* Mg₂SbN₃ [Aem2]: hybrid DFT (HSE06) computed least direct gap 2.74 eV
* MnLi₄OCl₄ [P3̄m1]: DFT (r2SCAN) largest atomic moment 4.01 μB, magnetisation 0.00 T, lead of parallel spins over the best other order -99 meV per magnetic atom
* calcium zirconium oxide (CaZrO₃) [R3c]: DFT (r2SCAN) electronic permittivity by r2SCAN 4.13
* Pb2CdF6 [P-62m]: optB86b-vdW volume 14.2 Å³ per atom
* cesium potassium palladium arsenide (CsKPdAs₂) [Cmcm]: HSEsol computed least direct gap 1.74 eV, density 4.82 g/cm³, energy above competing phases -19 meV/atom
* iron zirconium telluride (FeZrTe) [F4̄3m]: r2SCAN+rVV10 formation energy -0.47 eV per atom
* 1T-Nb2CS2 [P-3m1]: r2SCAN+rVV10 density 5.20 g/cm³, cohesive energy 6.49 eV/atom, states at Fermi level 0.152 per eV per atom
* lithium calcium arsenide (Li₂CaAs₂) [I4/mmm]: DFT (r2SCAN) volume 19.1 Å³ per atom
* NbNiP [Pnma]: DFT (r2SCAN) density 7.86 g/cm³, energy above competing phases -33 meV/atom, cohesive energy 5.74 eV/atom, states at Fermi level 0.17 per eV per atom
* intermetallic Mg₂IrPt₂Al [P4mm]: the learned potential PET-MAD, at its own relaxed structure and not DFT's volume by a learned potential 14.83 Å³ per atom, formation energy by a learned potential -0.931 eV per atom, energy above rivals by a learned potential 36 meV per atom
* W2Mo2N3 [R3m]: DFT (PBEsol) density 13.20 g/cm³, states at Fermi level 0.51 per eV per atom
* NaMnCd3P3 [Pm]: r2SCAN+rVV10 magnetic moment 0.00 μB per atom